Computed values

Ge dangling bond (backed by two Ge and one Si) with added OH near the interface of SiO2 on relaxed Si0.25Ge0.75(001), 0.5 Å into the Si0.25Ge0.75 from interface 2 by HSE06 (remark: one site in one model; the site was built around H, so may be tight; a lower structure may be missing; not checked against measurements) → E<sub>B</sub> vs. free OH radical, positive if bound, constant charge 0 3.69 eV, OH dissociation energy to the free OH radical, Fermi level at the valence-band edge of Si<sub>0.25</sub>Ge<sub>0.75</sub> 3.69 eV, OH binding energy vs. the free radical, positive when bound, E<sub>F</sub> at Si<sub>0.25</sub>Ge<sub>0.75</sub> mid-gap 3.61 eV, binding energy (bound if positive) w.r.t. the free OH radical, n-type limit with E<sub>F</sub> at the CBM of Si<sub>0.25</sub>Ge<sub>0.75</sub> 3.20 eV
SiO2 on Si0.75Ge0.25(110) strained to Si, Si dangling bond (backed by three Si, a centre of the Pb family) with added OH near the interface, 1.0 Å into the Si0.75Ge0.25 from interface 1 by HISS (remark: one site in one model; the site was built around H, so may be tight; a lower structure may be missing; its depth differs with its charge; not checked against measurements) → E<sub>B</sub> vs. free OH radical, positive if bound, constant charge 0 4.64 eV, OH dissociation energy to the free OH radical, Fermi level at the valence-band edge of Si<sub>0.75</sub>Ge<sub>0.25</sub> 4.64 eV, OH binding energy vs. the free radical, positive when bound, E<sub>F</sub> at Si<sub>0.75</sub>Ge<sub>0.25</sub> mid-gap 4.64 eV, binding energy (bound if positive) w.r.t. the free OH radical, n-type limit with E<sub>F</sub> at the CBM of Si<sub>0.75</sub>Ge<sub>0.25</sub> 4.45 eV
In dangling bond (backed by two P and one O) with added OH near the interface of Al2O3 on In-terminated InP(001), 0.4 Å into the InP from interface 1, the upper cation-terminated (001) face of InP against Al2O3 by HISS (remark: one site in one model; the site was built around H, so may be tight; a lower structure may be missing; the passivant also bonds to other atoms; not checked against measurements) → E<sub>B</sub> vs. free OH radical, positive if bound, constant charge 0 4.04 eV, binding energy (bound if positive) w.r.t. the free OH radical, n-type limit with E<sub>F</sub> at the CBM of InP 4.04 eV